Calculated properties

compound	symmetry	theory	shear modulus (Hill average) [GPa]	Young's modulus (Hill average) [GPa]	Poisson's ratio (Hill average)	longitudinal speed of sound in a polycrystal [km/s]	transverse speed of sound in a polycrystal [km/s]	elastic Debye temperature [K]
Co3Pd4Ni3	Cm	EAM (force field)	44.69	122.6	0.372	4.648	2.101	301.8